Computed values

- ordered PbZr<sub>0.5</sub>Ti<sub>0.5</sub>O<sub>3</sub> (R3m, no. 160), point defect Sc<sub>Zr</sub>: hybrid DFT (HSE06) (remark: this charge state isn't settled) minimum Sc–O interatomic distance in charge state +3 1.99 Å, scandium displacement from the lattice site in the +3 charge state 0.34 Å, minimum Sc–O interatomic distance in charge state -1 2.02 Å, scandium displacement from the lattice site in the -1 charge state 0.10 Å